r²SCAN with HSE06 band edges gives the interface between Ru and GaN(0001) (remark: this method failed its lab check) an n-type barrier height of 1.63 eV and a p-type barrier height of 1.53 eV. Experiment gives Ru on GaN a Schottky barrier for electrons of 0.73 eV (n-type, Pt/Ru bilayer contact, I-V).

r²SCAN+rVV10 with HSE06 band edges gives Mo(110) on Si3N4(10−10) (α-silicon nitride structure) an n-type barrier height of 3.56 eV.

r²SCAN+rVV10 predicts that the In2O3(0001) (corundum type)–Rh(111) interface (remark: this method failed a lab check: a work of adhesion's change between two substrates) has a work of separation W_sep of 1.45 J m-2, an interfacial work of adhesion (bounded above by 2γ of the metal) of 1.45 J m-2 and a Young–Dupré contact angle of 117 °.

r2SCAN meta-GGA predicts that the interface between BeCu and AlN(000-1) has an interface energy E_int of 1.78 J m-2.

HSE06 with r²SCAN's spin-orbit shift predicts that WS2/SnSb2Te4 bilayer has a calculated band gap Eg of SnSb2Te4 of 0.585 eV and a calculated band gap Eg of WS2 of 2.044 eV.

r²SCAN+rVV10 with dielectric-dependent hybrid r²SCAN band edges predicts that a CuGaSe2(110) (I-42d)/BeTe(110) (F-43m) stack (remark: this method missed its lab check) has a conduction band step from BeTe to CuGaSe2 of -1.32 eV.

r²SCAN+rVV10 gives Fm-3m BaF2(110) on Fm-3m TiN(100) (remark: this method missed its lab check) an out-of-plane static dielectric constant of the film of 7.47.

r²SCAN with HSE06 band edges gives Y2C on SiGe(110) (remark: this method failed its lab check) an n-type barrier height of 0.60 eV and a p-type barrier height of 0.43 eV.

r²SCAN+rVV10 gives Aea2 Si2CN4(100) on Fm-3m HfO2(110) a work of separation W_sep of 1.97 J m-2, a smallest cross-interface atomic separation of 1.63 angstrom and an interface dipole barrier of 2.00 eV.

r²SCAN+rVV10 gives HfH2(101) (I4/mmm) deposited on CuTe(001) (Pmmn) a work of separation W_sep of 0.86 J m-2, a smallest cross-interface atomic separation of 2.53 angstrom and a contact potential of -0.93 eV.

r²SCAN+rVV10 predicts that AlB2(0001) (P6/mmm) deposited on LaSb(100) (Fm-3m) has a work of separation W_sep of 1.61 J m-2, a smallest cross-interface atomic separation of 2.41 angstrom and a contact potential of 2.09 eV.

r²SCAN+rVV10 predicts that Ta2O5(100) (C2/c) deposited on 1L WS2 (remark: an idealized interface; this method failed its lab check) has a clamped-ion interfacial 1/C of 9.1 m²/F and an extra SiO₂-equivalent thickness with electronic screening only of 3.2 angstrom.